DFT results

At the r2SCAN level, Cl at the asymmetric 35.4° grain boundary (1 -4 1)/(-11 -4 5) (Σ27) in L12 Al3Sc (most stable arrangement found, 1.88 solute atoms per nm²) (remark: not checked against measurements; the solute changed the boundary's structure; counted from an added atom in the bulk, though it's lower there on a host's site; a lower structure may exist) shows a segregation energy from an interstitial site in bulk Al3Sc (negative if bound) (mean per solute atom) of -4.73 eV.